Simulation summary

1. W native oxide, modeled as a-WO<sub>3</sub> with 4.1 OH/nm², reaction O-H* + Ru(EtCp)(dmpd) → O-Ru(EtCp)* + Hdmpd (Ru(EtCp)(dmpd) = (2,4-dimethylpentadienyl)(ethylcyclopentadienyl)ruthenium), in-plane cell area 1.46 nm²: HSE06-D3(BJ)//r²SCAN+rVV10 (remark: r2SCAN+rVV10 missed its lab check on barriers; a lower path may exist; one patch of a glass that a learned potential made; the saddle may be that of another motion) energy barrier with respect to the adsorbed state 0.25 eV, ΔE‡ relative to the separated reactants -0.94 eV, maximum barrier from a local minimum on the reaction path 0.42 eV
2. clean (110) surface of tungsten, reaction Mo(PhEt)2 → C16H19Mo* + H* (by C-H scission; Mo(PhEt)2 = bis(ethylbenzene)molybdenum) at a full inhibitor layer of butanethiol (bound by BuSH → C4H9S* + ½ H2; 6.1 per nm²), 10 Pa gas pressure, 1.48 nm² cell: transition-state theory on rev-vdW-DF2//r²SCAN+rVV10 (remark: not checked against measurements; a structure isn't fully relaxed; from a constrained structure, not a true saddle; the final products' energy is unknown; the inhibitors move aside, over an unknown barrier; with estimated vibrations) log10 of the net rate per site in s⁻¹ at 150 °C, ignoring competing reactions -71.9, log10 of the net rate per site in s⁻¹ at 250 °C, ignoring competing reactions -58.7, log10 of the net rate per site in s⁻¹ at 350 °C, ignoring competing reactions -49.7
3. bare Cu(111), reaction HfI4 → HfI3* + I* at a full inhibitor layer of acetic acid (bound by AcOH → C2H3O2* + ½ H2; 6.7 per nm²), less one molecule per cell,, 1.48 nm² cell, gas at 10 Pa: transition-state theory on optB88-vdW//r²SCAN+rVV10 (remark: not checked against measurements; from a constrained structure, not a true saddle; the inhibitors move aside, over an unknown barrier; the top may be a constrained point on the way into the layer; with estimated vibrations) log10 of the net rate per site in s⁻¹ at 150 °C, ignoring competing reactions -2.0, log10 of the net rate per site in s⁻¹ at 250 °C, ignoring competing reactions -1.8, log10 of the net rate per site in s⁻¹ at 350 °C, ignoring competing reactions -1.7
4. fluorine-functionalized amorphous HfO<sub>2</sub> at a coverage of 6.7 F/nm², reaction F* + HfCl4 → Cl* + HfFCl3, 10 Pa gas pressure, 1.19 nm² cell: transition-state theory on ωB97M-V//r²SCAN+rVV10 (remark: not checked against measurements; one patch of a glass that a learned potential made; the slab has a lower form) E<sub>a</sub> for desorption of the gaseous product (Arrhenius, 250 °C) 1.79 eV, common logarithm of k<sub>des</sub> in s⁻¹ for the volatile product at 250 °C 1.0
5. non-crystalline SiO<sub>2</sub> with 4.1 surface OH groups per square nanometer, reaction O-H* + Ru(EtCp)2 → O-Ru(EtCp)* + EtCpH (Ru(EtCp)2 = bis(ethylcyclopentadienyl)ruthenium) at a full inhibitor layer of (tert-butyl)(dimethylamino)dimethylsilane (bound by SiMe2(tBu)(NMe2) + H* → SiC6H15* + C2H7N; 2.1 per nm²), less one molecule per cell,, 10 Pa gas pressure, 1.45 nm² cell: transition-state theory on rev-vdW-DF2//r²SCAN+rVV10 (remark: not checked against measurements; a higher saddle may lie on the way; an unconfirmed saddle; one patch of a glass that a learned potential made; the slab has a lower form; with estimated vibrations) log10 of the net rate per site in s⁻¹ at 150 °C, ignoring competing reactions -23.4, log10 of the net rate per site in s⁻¹ at 250 °C, ignoring competing reactions -19.5, log10 of the net rate per site in s⁻¹ at 350 °C, ignoring competing reactions -16.9
6. TiN(100) (clean surface), reaction [C2H5S]* + MoCl5 → Cl* + [C2H5S]MoCl4* at a full inhibitor layer of diethyl sulfide (bound by Et2S → C2H5S* + C2H5*; 2.2 per nm²), 10 Pa gas pressure, 1.78 nm² cell: transition-state theory on optB88-vdW//r²SCAN+rVV10 (remark: not checked against measurements; from a constrained structure, not a true saddle; no saddle was found; with estimated vibrations) log10 of the forward turnover frequency in s⁻¹ at 400 °C, neglecting the reverse reaction 4.1
7. AlN(0001), with NH2 on three in four of the top Al atoms and NH3 on the rest, carrying the product of N-H* + Ru(dmpd)2 → N-Ru(dmpd)* + Hdmpd, reaction Ru(dmpd)* + H2 → RuH* + Hdmpd, 1.00 nm² cell, gas at 10 Pa: transition-state theory on rev-vdW-DF2//r²SCAN+rVV10 (remark: not checked against measurements; a structure isn't fully relaxed; the polar slab has an unscreened field; the precursor's own reaction is doubtful; the product can fall back, so it assumes a further step that takes 1 s; the reference surface relaxed to a lower form; the saddle may be that of another motion) log10 of the net rate per site in s⁻¹ at 150 °C, ignoring competing reactions -17.0, log10 of the net rate per site in s⁻¹ at 250 °C, ignoring competing reactions -15.6, log10 of the net rate per site in s⁻¹ at 350 °C, ignoring competing reactions -14.6, log10 of the net rate per site in s⁻¹ at 450 °C, ignoring competing reactions -12.4
8. Si<sub>0.5</sub>Ge<sub>0.5</sub>(100)-(2×1):Cl (1 Cl per dimer atom), SiH3Cl adsorbed, in-plane cell area 1.22 nm²: r²SCAN+rVV10 (remark: one random arrangement of the alloy) adsorption-induced change in cell dipole moment, positive with the positive end outward -0.02 e Å, vibrational zero-point term in the adsorption energy 0.02 eV, harmonic ΔS of adsorption at 250 °C and 1 bar -124 J/(mol K)
9. amorphous Al2O3 with 7.2 OH per nm², reaction O-H* + WOCl4 → O-WOCl3* + HCl at a full inhibitor layer of aniline (bound by aniline + OH* → C6H6N* + H2O; 4.5 per nm²), less one molecule per cell,, 1.11 nm² cell, gas at 10 Pa: transition-state theory on r²SCAN+rVV10 (remark: not checked against measurements; from a constrained structure, not a true saddle; one patch of a glass that a learned potential made; the slab has a lower form; the true top may be higher; with estimated vibrations) log10 of the attempt frequency for reaction from the adsorbed state in s⁻¹ at 400 °C 13.2, log10 of the first-order rate constant for reaction of the adsorbed species, in s⁻¹, at 400 °C -2.2
10. non-crystalline InGaZnO<sub>4</sub> with 6.9 surface OH groups per square nanometer, reaction RuCp2 → Ru(C5H5)* + C5H5* (RuCp2 = bis(cyclopentadienyl)ruthenium), 10 Pa gas pressure, 1.16 nm² cell: transition-state theory on HSE06-D3(BJ)//r²SCAN+rVV10 (remark: r2SCAN+rVV10 missed its lab check on sticking probabilities; one patch of a glass that a learned potential made; other bonds change too; the saddle may be that of another motion; the slab has a lower form; with estimated vibrations) log10 of the first-order rate constant for reaction of the adsorbed species, in s⁻¹, at 250 °C -12.9
11. model ruthenium native oxide, disordered RuO<sub>2</sub> on Ru(0001), OH density 3.8 per nm², inhibitor layer of butylphosphonic acid (bound by BuPO3H2 + OH* → PC4H10O3* + H2O), in-plane cell area 1.57 nm²: rev-vdW-DF2//r²SCAN+rVV10 (remark: r2SCAN+rVV10 missed its lab check on layers' densities and losses; its electronic state is in doubt; one patch of a glass that a learned potential made; sensitive to the site) number of molecules per unit area at saturation (until sites run out or further molecules gain over 1.5 eV less than the first) 3.8 molecules per nm²
12. clean (0001) surface of ruthenium, reaction Ru(tmm)(CO)3 → C7H5O3Ru* + H* (by C-H scission; Ru(tmm)(CO)3 = tricarbonyl(trimethylenemethane)ruthenium) at a full inhibitor layer of 1,3-diisopropylimidazol-2-ylidene (bound by IiPr → C9H15N2* + ½ H2; 1.9 per nm²), 10 Pa gas pressure, 1.57 nm² cell: transition-state theory on r²SCAN+rVV10 (remark: not checked against measurements; the inhibitors move aside, over an unknown barrier; with estimated vibrations) Arrhenius E<sub>a</sub> of the reaction from the adsorbed state at 250 °C 0.76 eV, log10 of the attempt frequency for reaction from the adsorbed state in s⁻¹ at 250 °C 12.5, log10 of the first-order rate constant for reaction of the adsorbed species, in s⁻¹, at 250 °C 5.2, log k<sub>b</sub> (base 10, backward reaction, s⁻¹) at 250 °C 6.2, lg of the reactive collision probability at the surface at 250 °C -8.8
13. amorphous Si3N4 with 4.3 NH2 and 4.3 NH per nm², inhibitor layer of octylphosphonic acid (bound by OctPO3H2 + NH2* → PC8H18O3* + NH3), 1.16 nm² cell: optB88-vdW//r²SCAN+rVV10 (remark: r2SCAN+rVV10 missed its lab check on layers' densities and losses; one patch of a glass that a learned potential made; the slab has a lower form) number of molecules per unit area at saturation (until sites run out or further molecules gain over 0.9 eV less than the first) 4.3 molecules per nm²
14. hydroxylated monoclinic ZrO2(-111), with 4.5 bridging OH per nm², carrying the product of O-H* + Ru(PhEt)(Et-chd) → O-Ru(PhEt)(Et-chd·H)*, reaction Ru(PhEt)(Et-chd·H)* + H2 → Ru(Et-chd·H)(H2)* + PhEt (with further changes of bonds, with the co-reactant's H-H bond parted), 1.33 nm² cell: rev-vdW-DF2//r²SCAN+rVV10 (remark: not checked against measurements; other bonds change too) reaction energy with the products still adsorbed, referenced to the separated reactants -0.32 eV, reaction energy between isolated reactants and isolated products 0.30 eV, energy of desorption of the volatile product 0.62 eV
15. clean (110) surface of molybdenum, reaction Al(iBu)3 → Al(iBu)2* + iBu* (Al(iBu)3 = triisobutylaluminium) at a full inhibitor layer of aniline (bound by aniline → C6H6N* + ½ H2; 2.6 per nm²), 10 Pa gas pressure, 1.54 nm² cell: transition-state theory on r²SCAN+rVV10 (remark: not checked against measurements; from a constrained structure, not a true saddle; the final products' energy is unknown; with estimated vibrations) log10 of the net rate per site in s⁻¹ at 150 °C, ignoring competing reactions -38.8, log10 of the net rate per site in s⁻¹ at 250 °C, ignoring competing reactions -32.1, log10 of the net rate per site in s⁻¹ at 350 °C, ignoring competing reactions -27.5